Calculated properties

[HSE] wurtzite gallium mononitride (P63mc), K replacing Ga, charge -1, spin 1/2, about Cs symmetry, nucleus: Ga with 4 N at 1.94 to 1.95 Å, 3.27 Å from the atom with the most spin: nuclear quadrupole coupling constant (NQCC) of gallium-69 = 3.56 MHz, EFG asymmetry (Vxx − Vyy)/Vzz = 0.68, spin density integrated over the atom's Voronoi cell = -0.002 electrons, Np↑ − Np↓ in the atom's PAW sphere = -0.001 electrons
[HSE] beta-Ga2O3 (C2/m), Be on Ga's site next to Cl on O's site, charge +1, spin 1/2, on the Ga site with 4 O at a mean 1.84 Å and the O site with 3 Ga at a mean 1.91 Å, about C1 symmetry, nucleus: Ga with 4 O at 1.81 to 1.89 Å, 3.16 Å from the atom with the most spin: nuclear quadrupole coupling constant (NQCC) of gallium-69 = 25.0 MHz, EFG asymmetry (Vxx − Vyy)/Vzz = 0.77, spin density integrated over the atom's Voronoi cell = -0.003 electrons, site-projected net spin of s character (PAW sphere) = -0.002 electrons, Np↑ − Np↓ in the atom's PAW sphere = -0.004 electrons, d contribution to the site's PAW-sphere spin magnetisation = 0.001 electrons